DFT results

Q: What does HSE06 hybrid DFT give for Al_Mo⁰ (next to 4 Al, 2 Cu and 8 Mo) in Mo5CuAl2 in P-4m2 (periodic cell with 32 atoms)?
A: The electronic DOS in a window of about ±0.4 eV centered on the Fermi energy is 0.430 states/eV per atom.

Task: estimate the GGA-PBEsol result for As substituting for Ir in B2 IrAl in Pm-3m (1 in 16).
Answer: electronic DOS in a window of about ±0.4 eV centered on the Fermi energy 0.307 states/eV per atom

Q: What does HSE12s give for N_C⁰ (next to 3 Hf and 3 Ta) in Hf2TaC2N in P3m1 (periodic cell with 54 atoms)?
A: The electronic DOS in a window of about ±0.4 eV centered on the Fermi energy is 0.216 states/eV per atom.

Task: estimate the HSE06 hybrid DFT result for Y3Fe4Si4 in I-42m.
Answer: electronic DOS in a window of about ±0.4 eV centered on the Fermi energy 0.550 states/eV per atom

Q: What does TASK give for LaSc2NO2 in P-3m1?
A: The electronic DOS in a window of about ±0.4 eV centered on the Fermi energy is 0.221 states/eV per atom.

Q: What does AM05 give for Mg_Ga⁰ (3-fold site) in Mg2La3Ga9 in C2/m (periodic cell with 28 atoms)?
A: The electronic DOS in a window of about ±0.4 eV centered on the Fermi energy is 0.389 states/eV per atom.

Task: estimate the vdW-DF2 result for a neutral Sn vacancy in Pd4NiCuSn2 in Pmmm (32-atom cell) (remark: doubtful: the average over energy may be far from the value at the Fermi level itself, and can even change the other way).
Answer: electronic DOS in a window of about ±0.4 eV centered on the Fermi energy 0.413 states/eV per atom

Task: estimate the MS1 result for Va_Sr⁰ (site 1 of 2) in Sr3TaGa2O9 in P-3m1 (periodic cell with 30 atoms).
Answer: electronic DOS in a window of about ±0.4 eV centered on the Fermi energy 0.604 states/eV per atom